α-cristobalite SiO2(101) slab bearing 4.9 single silanols (≡Si-OH) per square nanometer of surface, band of the C-H stretch of CH3 bonded to N (one mode per cell) at the reacting site after the step Hf-O-H* + SiH(NMe2)3 → Hf-O-SiH(NMe2)2* + HNMe2 (earlier: HfCl4 binds at O-H and loses Cl as HCl, then H2O replaces the grafted group's Cl with OH, releasing HCl (three times)), 1.6 nm² supercell by rev-vdW-DF2 (remark: the product may have lower forms) => average length of the stretching bonds 1.105 Å